When a neutral Hf-on-Mo antisite defect in HfMoSb (#139) (30-atom supercell, elemental reference states) is calculated with PET-OMat-S (machine-learned potential), the defect formation energy is 0.28 eV.

When Y₄AuAl₃ (#123) is calculated with DFT (r2SCAN), the a-axis length is 3.606 Å and the cell length c is 14.41 Å.

When ZrPtGe (112̄0) (#186) (8.6 Å thick film) is calculated with DFT (r2SCAN), the theoretical band gap is 0.00 eV.

We ran DFT (r2SCAN) on C incorporated on the N sublattice in ScHfN₂ (#194) (1 out of 16) and found that its D(E) averaged from about 0.4 eV below to about 0.4 eV above E_F is 0.250 states/eV per atom.

When YAg₉Bi₂ (#12) is calculated with BEEF-vdW, the D(E) averaged from about 0.4 eV below to about 0.4 eV above E_F is 0.433 states/eV per atom.

When Cd₄FeOTe₂Se₂ (#5) is calculated with DFT (r2SCAN), the crystallographic density D_x is 5.792 g/cm3, the mean nearest-neighbour distance is 2.368 Å, the a-axis length is 13.29 Å, the b is 6.030 Å, the cell length c is 9.418 Å and the ∠(a, c) of the conventional cell is 134.8 deg.

We ran LAK on the (001) surface of TlCl (Fm-3m) (9.5 Å film) and found that its theoretical band gap is 3.25 eV. In the lab, bulk TlCl (CsCl structure, Pm-3m) shows a band gap of 3.25 eV (4.2 K, indirect, X6+ to R6-).

We ran DFT (PBEsol) on TiNiGe half-Heusler (110) (7.9 Å thick film) and found that its γ_surf is 2.44 J m⁻².